Simulation summary

Formula & Space group & Method & Result \\
\hline
Zn2LaAs2 & P-3m1 & r²SCAN & electronic DOS in a window of about ±0.2 eV centered on the Fermi energy 0.354 states/eV per atom; direction-averaged Drude plasma frequency 3.934 eV; free-carrier plasma energy in the ab plane 4.715 eV; c-axis unscreened plasma energy 1.400 eV; ⟨ρλ⟩ (orientational average) 19.95 10⁻¹⁶ Ω m²; ρ$_{0λ}$ within the basal plane 14.07 10⁻¹⁶ Ω m² \\
NaCl-type hafnium carbide & - & PBEsol+SOC & electronic DOS in a window of about ±0.2 eV centered on the Fermi energy 0.137 states/eV per atom \\